| Compound | Symmetry | Case | Method | Remark | Result |
|---|---|---|---|---|---|
| Ta₂WSi₃C₆ | P3m1 | - | PET-OMat-S (machine-learned potential) | - | polycrystalline shear modulus in the Voigt-Reuss-Hill approximation 93.34 GPa; Young's modulus E in the Hill approximation 242.9 GPa; elastic modulus C11 347.9 GPa; elastic modulus C12 112.0 GPa; elastic modulus C13 121.3 GPa; elastic modulus C33 440.4 GPa |
| Ag₃AuC₄N₄S₄ | P1 | - | DFT-PBEsol | - | E_f 0.3 eV/atom |
| C₇H₃IN₄ | P2₁ | under 4.5 GPa | r2SCAN+D3(BJ) | - | softest optical mode frequency at q = 0 (negative if unstable) 44.09 1/cm |
| NaSnTe2 | I4/mcm | - | SevenNet-l3i5 (machine-learned potential) | - | E_f -0.5 eV/atom |
| strontium nickel hydride (SrNiH₆) | R3̄m | - | rMS-RPBEl | - | strong-absorption onset (α = 10 μm⁻¹) 3.173 eV; R at 589 nm 16.50 %; optical constant n at 589 nm 2.368; 589 nm extinction coefficient 0.000; optical constant n at 193 nm 1.534; 193 nm extinction coefficient 0.774 |
| copper vanadium aluminum oxide (Cu₂VAlO₄) | P3̄m1 | - | PBEsol+SOC | - | DOS within ~0.2 eV of EF 0.323 states/eV per atom; largest single-site spin moment (m_max) 1.601 μB; largest single-atom μ_orb (magnitude) 0.035 μB |
| Al₆N₃PAs₂ | P3m1 | - | DFT-r2SCAN | - | atomic volume 16 Å³/atom |
| Ti₂Pt₃S₅Se₅ | P3m1 | - | rev-vdW-DF2 | - | E_f -0.8 eV/atom |
| zirconium tungsten tantalum carbide (ZrW₂TaC₄) | C2/m | - | vdW-DF2 | - | computed band-gap energy 0.0 eV |
| orthorhombic WO₃ | Pbcn | +3.6% [001] uniaxial strain | DFT-HSE06 | doubtful | hole effective mass (harmonic mean over directions) 1.540 m0 |
| PbSrPBr | R3m | cell parameters taken from BaSrPBr | PET-OMat-S (machine-learned potential) | - | polycrystalline shear modulus in the Voigt-Reuss-Hill approximation 7.45 GPa; Young's modulus E in the Hill approximation 17.45 GPa; elastic modulus C11 35.09 GPa; elastic modulus C12 6.95 GPa; elastic modulus C13 3.51 GPa; elastic modulus C33 6.54 GPa |
| KNaSrCaBr₆ | R3 | - | DFT-HSE06 | - | lattice parameter a 7.766 angstrom; unit-cell edge length c 20.40 angstrom; calculated density 3.129 g/cm^3; average nearest-neighbour interatomic distance 2.976 angstrom |
| magnesium cadmium sulfide (MgCdS₂) | P3m1 | +2% isotropic strain within the (101̄0) plane | MS1 | - | average electron effective mass 0.23 m0 |
| BTe | Fmm2 | applied [010]–[100] shear of +3.38% | TASK | doubtful | average electron effective mass 0.37 m0 |
| iron palladium sulfide (FePdS₂) | P6̄m2 | under 16 GPa | HISS | - | DOS within ~0.2 eV of EF 0.232 states/eV per atom |
| CaAg2Si2 | I4/mmm | +1.2% biaxial strain in the (100) plane | vdW-DF-C09 | - | DOS within ~0.2 eV of EF 0.282 states/eV per atom; E(ε) − E(0) 2.887 meV per atom; avg. in-plane stress (+ = tension) 1.920 GPa |
| lutetium iron silicide (LuFeSi) | P4/nmm | - | DFT-HSE06 | doubtful: a missing or small moment may come from starting with too little spin, or none | ΔE relative to Pnma -131.5 meV per atom |
| thallium lithium iridium chloride (TlLiIrCl₆) | P312 | - | DFT-HSE06 | - | computed band-gap energy 0.0 eV |
| Ga4NP2As | Pmm2 | on the lattice of Al4NP2As | mBEEF | - | computed minimum direct band gap 0.724 eV |
| C₅H₅ClIAs | P2₁/m | - | DFT-r2SCAN | - | average electron effective mass 1.67 m0 |
| Ca₂MgSO₆ | Fm3̄m | - | mBJ | doubtful | hole effective mass (harmonic mean over directions) 1.305 m0 |
| barium strontium iron oxide (Ba₂SrFe₃O₉) | P3̄m1 | applied [112̄0]–[11̄00] shear of +1.5% | DFT-HSE06 | doubtful: the cells may differ in a second way, such as a distortion that only some of them made, so their differences needn't come from the stated change | DOS within ~0.4 eV of EF 0.075 states/eV per atom; spin polarization ratio near the Fermi energy 98.30 %; largest single-site spin moment (m_max) 3.635 μB |
| Fe₇Co intermetallic | Fm3̄m | - | DFT-r2SCAN | - | spin polarization ratio near the Fermi energy -71.41 %; largest single-site spin moment (m_max) 2.907 μB |
| MnRuCoGa intermetallic | R3m | cell parameters taken from MnRuIrGa | DFT-PBEsol | doubtful | DOS within ~0.4 eV of EF 0.743 states/eV per atom; largest single-site spin moment (m_max) 3.010 μB |